Calculated properties

Formula  Symmetry  System  Functional  Remark  Substitution energy [eV]
Ga5AlN3P3  P3m1  Si substituting for N (next to 3 Al and 1 Ga), 1 in 9  DFT (PBEsol)  doubtful  2.46